- cinnabar-type mercury monoxide, tantalum atom occupying a mercury lattice site, x_Ta = 8.33%: HSE06 computed widest DOS gap near the Fermi level EF 1.509 eV, computed energy gap between occupied and unoccupied states 0.000 eV [experimental value: undoped HgO (montroydite, Pnma): band gap 1.9 eV]
- Zn4Hg2SeTe5 (P3m1, No. 156), neutral oxygen interstitial defect, 36-site supercell: HSE06 computed widest DOS gap near the Fermi level EF 0.801 eV, computed energy gap between occupied and unoccupied states 0.801 eV